First-principles data

## α-cristobalite SiO2(101) surface with 4.9 single silanol groups per nm², band of the O-H stretch of hydrogen-bonded OH bonded to Hf and Si (one mode per cell) at the reacting site before the step O-HfBr3* + H → O-HfBr2* + HBr (earlier: HfBr4 binds at O-H and loses Br as HBr), cell area 1.6 nm²
rev-vdW-DF2 results
remark: not checked against measurements
infrared intensity (per cell, field normal to the surface): 0.8 km/mol